{"compound": "the gas-phase silylation NbCl5 + Si2Cl6 → Nb(SiCl3)Cl4 + SiCl4", "method": "transition-state theory with Eckart tunneling on ωB97M-V//ωB97X-D3(BJ)", "remark": "not checked against measurements", "log10 of the reaction probability per collision (100 °C, high-pressure limit)": -29.9, "log10 of the reaction probability per collision (200 °C, high-pressure limit)": -24.9, "log10 of the reaction probability per collision (300 °C, high-pressure limit)": -21.6, "log10 of the reaction probability per collision (400 °C, high-pressure limit)": -19.3}
{"compound": "ethanol adsorbed on the bare TiC(100) surface", "system": "coverage 0.82 per nm², intact", "method": "rev-vdW-DF2", "shortest bond from adsorbate O to surface Ti [Å]": 2.26}
{"compound": "InAl3P4", "space_group": "P-43m", "system": "Ba on In's site, an ordered alloy", "method": "hybrid DFT (HSE06)", "remark": "a charge may not be stable; not checked against measurements", "zero phonon line (electron capture at charge 0) [eV]": 1.42, "relaxation energy (electron capture at charge 0) [eV]": 0.22, "mean phonon energy (electron capture at charge 0) [meV]": 34, "classical barrier to nonradiative capture (electron capture at charge 0) [eV]": 1.64, "emission peak if radiative (electron capture at charge 0) [eV]": 1.20, "emission width at 300 K (electron capture at charge 0) [eV]": 0.27}
{"compound": "a single Al adatom on Pt(100)", "method": "RPBE", "remark": "the same calculation in r2SCAN+rVV10 missed its lab check on barriers", "hopping diffusion barrier in the easiest direction [eV]": 1.272, "barrier for exchange with a surface atom [eV]": 0.372}
{"compound": "(V_O + H) near the interface of amorphous SiO2 with overlying monoclinic HfO2(001)", "system": "0.2 Å into the monoclinic HfO2 from interface 1", "method": "DFT (r2SCAN)", "remark": "one site in one model; the defect moves or rebonds away from this site; the passivant doesn't stay bonded at the defect; includes a wider rearrangement of the stack; its depth differs with its charge; not checked against measurements", "binding energy (positive if bound) relative to a free H atom (charge +2 before and after) [eV]": 1.20, "binding energy (positive if bound) relative to a free H atom (Fermi level at the VBM of monoclinic HfO2) [eV]": 5.07, "binding energy (positive if bound) relative to a free H atom (Fermi level at mid-gap of monoclinic HfO2) [eV]": 2.78}
{"compound": "amorphous Co65Ti35 (a-Co65Ti35)", "system": "melt-quenched, begun with parallel moments", "method": "r2SCAN on PBEsol geometries", "remark": "this functional tends to overestimate metals' moments; a learned potential made the glass", "density of states at the Fermi level [states/(eV atom)]": 0.86}
{"compound": "HfO4Zr", "space_group": "Pc", "system": "Sr_Hf-Sc_Hf pair, polar orthorhombic phase, Hf and Zr in alternate (001) planes, charge 0, spin 1/2, about C1 symmetry, nucleus: Sc with 7 O at 2.02 to 2.27 Å, part of the defect, 3.75 Å from the atom with the most spin", "method": "DD-PBE0 on HSE06 geometries", "remark": "not checked against measurements; a lower, rearranged state exists", "quadrupole coupling eQVzz/h of ⁴⁵Sc [MHz]": 20.3}
{"compound": "Ni/Rh(111) (single adatom, 1.5% biaxial tensile strain)", "method": "DFT-PBEsol", "distance to the nearest Rh atom (at its lowest site) [Å]": 2.36, "height above the clean surface's outermost atom (at its lowest site) [Å]": 1.71, "Bader charge (at its lowest site) [e]": 0.17, "magnitude of its Hirshfeld spin moment (at its lowest site) [μB]": 0.64, "energy in the hcp hollow less that in the fcc hollow [eV]": -0.028}
{"compound": "clean Si0.5Ge0.5(100)-p(2×2) with buckled dimers", "system": "Hf atom (in C9H17HfN2; bonded to 2 N and 5 C, and to Ge of the surface) of reacted HfCp(NMe2)3 (split into C9H17HfN2 (on Ge) and C2H6N (on Si)), coverage 0.82 per nm²", "method": "r2SCAN ΔSCF on r2SCAN+rVV10 geometries", "remark": "its lab check passed, but had no case like this; one random arrangement of the alloy; its calibration, in a metal, may not carry over; other products may be lower; less sure for a transition metal in a compound", "core-level Hf 4f7/2 binding energy (from the vacuum level of the adsorbate-free surface, calibrated to one measured line) [eV]": 20.50}
{"compound": "SiH2CH3 adsorbate on the Si termination of TiSi2(111) (C54 structure) with an existing titanium adlayer of 17.6 atoms nm⁻²", "system": "1.36 nm² cell", "method": "optB88-vdW//rev-vdW-DF2", "remark": "the same calculation in rev-vdW-DF2 missed its lab check on clean surfaces; the program warned about an electronic state; an adsorbed state may be short-lived", "formation energy (against CH4(g), SiH4(g) and H2(g)) [eV]": -1.75, "change in adsorption energy from the clean surface (positive if weaker) [eV]": -1.51}
{"compound": "c-BN", "system": "V_B-O_N pair, charge 0, spin 1, about C3v symmetry, nucleus: N with 3 B at 1.51 to 1.52 Å, with the most spin, mean of 3 alike", "method": "hybrid DFT (HSE06)", "net p spin on the atom (in its PAW sphere) [electrons]": 0.388}
{"compound": "β-CSi", "system": "point defect Rh_Si, net spin 1 μB at charge 0 and 2 μB at charge -1", "method": "DFT (r2SCAN)", "remark": "one charge would lose its carrier to a band; such energies were too low in their lab check", "vertical photoionization energy (electron release from charge -1) [eV]": 0.14, "vertical emission energy if radiative (hole capture at charge -1) [eV]": 1.58}
{"compound": "H segregated to the coincidence interface between W(001) and TiN(001)", "system": "one solute atom per 0.80 nm², matched at 8:9 surface cells, rotated by 45°, TiN strained by -0.2% and -0.2%", "method": "RPBE", "remark": "not checked against measurements; an idealized interface, with no sites tried inside the TiN", "segregation energy from an interstitial site in bulk W (negative if bound) (most stable site) [eV]": -1.14}
{"compound": "amorphous InGaZnO4 with 6.9 OH per nm²", "system": "band of the O-H stretch of OH bonded to Ga (one mode per cell) at the reacting site before the step O-SnMe3* + H2O → O-SnMe2(OH)* + CH4 (earlier: SnMe4 binds at O-H and loses Me as CH4), 1.2 nm² cell", "method": "DFT-PBEsol", "remark": "such values missed their lab check in r2SCAN+rVV10; one small patch, and a learned potential made the glass", "harmonic wavenumber [cm-1]": 3720}
{"compound": "a shorted capacitor of polar (Pca21) Hf0.5Zr0.5O2 (001) between O-ended IrO2(100) electrodes", "system": "8 cation planes thick, ordered alloy, rutile IrO2 strained to fit the film, abrupt single-domain model, polarization counted from cubic fluorite, with 1/2 O added and 1/2 H added for each outermost cation at its top interface, polarized toward the top interface", "method": "r2SCAN+rVV10", "remark": "not checked against measurements; sensitive to spin", "electric displacement field in the film's middle [μC/cm²]": 55.5}
{"compound": "Si2V", "space_group": "P6222", "system": "self-supporting film (orientation (10-11), thickness 1.07 nm), 23 atomic layers, both faces Si-terminated and cut 0.60 Å above the next Si layer, 300 K, current along [11-2-3]", "method": "RPBE on rescaled r2SCAN geometries", "remark": "not checked against measurements; functionals differ widely on its moments", "ballistic conductance per width (Fermi level shifted by -0.2 eV) [G₀/nm]": 3.42, "ballistic conductance per width (Fermi level shifted by -0.1 eV) [G₀/nm]": 3.91, "ballistic conductance per width (Fermi level shifted by +0.1 eV) [G₀/nm]": 2.44, "ballistic conductance per width (Fermi level shifted by +0.2 eV) [G₀/nm]": 3.84}